Crystal	Space group	Case	Functional	Remark	Result
ZrSiC2	P3m1	-1.5% biaxial strain in the (0001) plane	r²SCAN	-	relative change in the (0001) interplanar spacing 1.076 %
WPt4Ag3	No. 139	-	HSE	-	K_0 179 GPa
TiCuAg3Al	No. 38	-	EAM (force field)	-	average volume per atom 16.8 A^3/atom
K2NiF4-type Sr2MoO4	-	under uniaxial strain of -1% in the [001] direction	r²SCAN	-	average volume per atom 14.0 A^3/atom
HgMg2S2Te	P3m1	+1% uniaxial strain along [0001]	r²SCAN	-	average volume per atom 27.0 A^3/atom
ThCu2Sb2	No. 164	-	MACE-MPA-0 (machine-learned potential)	-	lowest zone-center optical phonon frequency (negative if imaginary) 58.69 cm^-1
Co7MnNi2	No. 156	-	r²SCAN	-	E_f 0.03 eV/atom
Mn3ZnGe2	P6/mmm	-	GGA-PBEsol	without LO-TO splitting	ω_max(Γ) 336 cm^-1